DFT results

Crystal  Method  Remark  Length of the breaking Ti-C bond in the transition state [Å]  ν_imag of the transition state (magnitude, slab frozen) [cm⁻¹]  q_ads(TS), net Bader charge [e]  ΔZPE‡ (forward) [eV]
Ti(CH3C(CH2)CH3)Cl3(ad) → TiCl3(ad) + CH3C(CH2)CH3(ad) on Al3Ti(110) (Al-terminated)  rev-vdW-DF2  the barrier may be far too high, as the path may not begin at the reactant's lowest pose  2.63  107  -1.28  0.02